Li<sub>6</sub>AsBi in P-6m2; HSE06; E<sub>f</sub> -0.70 eV atom⁻¹
Pd<sub>2</sub>NiIn in P4/mmm; r2SCAN+SOC; D(E) averaged from about 0.2 eV below to about 0.2 eV above E<sub>F</sub> 0.687 states/eV per atom; maximum atom-resolved spin moment 0.609 Bohr magnetons; max. abs. orbital moment on a single atom 0.054 Bohr magnetons
Mo<sub>4</sub>Cr<sub>3</sub>WMn<sub>4</sub>Al<sub>4</sub> in P-43m; PBEsol; volume per atom 13.1 A^3/atom
Zr3VIn2C2 in P3m1; r2SCAN+rVV10; D(E) averaged from about 0.2 eV below to about 0.2 eV above E<sub>F</sub> 0.381 states/eV per atom